| formula | symmetry | case | theory | isotropic ¹⁴N hyperfine coupling a [MHz] | axial ¹⁴N hyperfine coupling b (A∥ = a + 2b) [MHz] | quadrupole coupling eQVzz/h of ¹⁴N [MHz] | net spin on the atom (in its Voronoi cell) [electrons] |
|---|---|---|---|---|---|---|---|
| wurtzite AlN | P63mc | Cr on Al's site, charge -2, spin 5/2, about C3v symmetry, nucleus: N with 4 Al at 1.88 to 1.90 Å, 3.22 Å from the atom with the most spin | DD-PBE0 on HSE06 geometries | 1.86 | 0.26 | -0.14 | 0.021 |